| Formula | Space group | System | Functional | Result |
|---|---|---|---|---|
| monoclinic scandium diboride | C2/m | cell parameters taken from ScC₂ | GGA-PBEsol | average DOS within approximately ±0.2 eV of the Fermi level 0.417 states/eV per atom |
| monoclinic C₂CuN₂Se₂ | C2/m | at 0.5 GPa | r²SCAN+D4 | spin polarization around the Fermi energy -12.45 % |
| tetragonal HfZrTaO₆ | I4mm | - | r²SCAN+rVV10 | average DOS within approximately ±0.2 eV of the Fermi level 0.539 states/eV per atom |
| rhombohedral K₂InYI₆ | R3 | - | GGA-PBEsol | conduction-band effective mass 0.71 m_0 |